{"formula": "amorphous SiO2 capacitor with TiN(001) electrodes and 1.7 excess O atoms per nm²", "case": "Ti atom (bonded to 1 H at 1.74 Å and 6 N at 2.13 to 2.19 Å; bonded to the added H; 2.2 Å into the electrode from the electrode's outer plane) at interstitial H (3.2 Å into the electrode from the electrode's outer plane) in a stack", "xc": "PBEsol ΔSCF on r2SCAN geometries", "remark": "atoms' shifts narrowly missed their lab check; one small model of the interface", "core-level Ti 2p binding-energy shift (relative to the same atom without the defect) [eV]": -0.02, "initial-state part of the Ti 2p shift (relative to the same atom without the defect) [eV]": -0.03, "final-state (screening) part of the Ti 2p shift (relative to the same atom without the defect) [eV]": 0.01}
{"formula": "orthorhombic Hf0.5Zr0.5O2 sandwiched between two TiN(111) electrodes", "case": "Ti atom (bonded to 3 N at 2.07 to 2.11 Å and 1 O at 2.15 Å; 4.1 Å from the defect's centre; in the electrode's outer plane that the polarization points away from) at F on O's site (1.4 Å outside the electrode's outer plane that the polarization points away from) in a stack", "xc": "PBEsol ΔSCF on r2SCAN geometries", "remark": "atoms' shifts narrowly missed their lab check; one small model of the interface; atoms move off their sites; the stack's own moments are left out", "core-level Ti 2p binding-energy shift (relative to the same atom without the defect) [eV]": -0.20, "initial-state part of the Ti 2p shift (relative to the same atom without the defect) [eV]": -0.24, "final-state (screening) part of the Ti 2p shift (relative to the same atom without the defect) [eV]": 0.04}
{"formula": "ordered Hf0.5Zr0.5O2", "sg": "Pc, no. 7", "case": "Ti(Hf)-N(O) associate, polar orthorhombic phase, Hf and Zr in alternate (001) planes, charge -1, on the O site with 2 Hf at 2.12 to 2.24 Å and 2 Zr at 2.15 to 2.26 Å, atom: Ti with 1 N at 1.90 Å and 6 O at 1.95 to 2.36 Å, part of the defect", "xc": "PBEsol ΔSCF on r2SCAN geometries", "remark": "such values missed their lab check, which had only other elements", "core-level Ti 2p binding-energy shift (relative to Ti on Hf's site at charge 0) [eV]": -0.78}
{"formula": "4H-SiC", "sg": "P63mc", "case": "O on C's site next to Ti on Si's site, 4H polytype, charge 0, on the C site with 4 Si at 1.88 to 1.90 Å and the Si site with 4 C at 1.88 to 1.89 Å, atom: Ti with 3 C at 2.00 to 2.24 Å and 1 O at 2.10 Å, part of the defect", "xc": "HSE06 ΔSCF on r2SCAN geometries", "remark": "such values missed their lab check, which had only other elements; the ground state's spin is unsure", "core-level Ti 2p binding-energy shift (relative to Ti on Si's site at charge 0) [eV]": -0.60}
{"formula": "TiN(001)/amorphous Al2O3/TiN(001)", "case": "Ti atom (bonded to 5 N at 2.03 to 2.14 Å and 1 O at 2.21 Å; bonded to the added O; 4.2 Å into the electrode from the electrode's outer plane) at O on N's site (4.2 Å into the electrode from the electrode's outer plane) in a stack", "xc": "r2SCAN ΔSCF", "remark": "atoms' shifts narrowly missed their lab check; one small model of the interface; the stack has a lower, rebuilt form", "core-level Ti 2p binding-energy shift (relative to the same atom without the defect) [eV]": -0.03}
{"formula": "monoclinic Ga2O3", "case": "Ti(Ga)-C(O) associate, charge -1, on the O site with 4 Ga at 1.87 to 2.07 Å and the Ga site with 6 O at 1.94 to 2.07 Å, atom: Ti with 5 O at 1.91 to 2.22 Å and 1 C at 1.93 Å, part of the defect", "xc": "PBEsol ΔSCF on r2SCAN geometries", "remark": "such values missed their lab check, which had only other elements; less sure, as charge may have moved towards the hole", "core-level Ti 2p binding-energy shift (relative to Ti on Ga's site at charge +1) [eV]": -2.32}
{"formula": "metal-insulator-metal stack of monoclinic (010) ZrO2 with (001) TiN electrodes and an additional oxygen dose of 5.5 × 10¹⁴ atoms/cm²", "case": "Ti atom (bonded to 4 O at 1.75 to 2.09 Å and 2 N at 2.13 to 2.27 Å; bonded to the added O; 1.2 Å outside the electrode's outer plane) at interstitial O (2.5 Å into the monoclinic ZrO2(010) from the electrode's outer plane) in a stack", "xc": "PBEsol ΔSCF on r2SCAN geometries", "remark": "atoms' shifts narrowly missed their lab check; one small model of the interface; includes a wider rearrangement of the stack; atoms move off their sites", "core-level Ti 2p binding-energy shift (relative to the same atom without the defect) [eV]": 0.34, "initial-state part of the Ti 2p shift (relative to the same atom without the defect) [eV]": -0.02, "final-state (screening) part of the Ti 2p shift (relative to the same atom without the defect) [eV]": 0.36}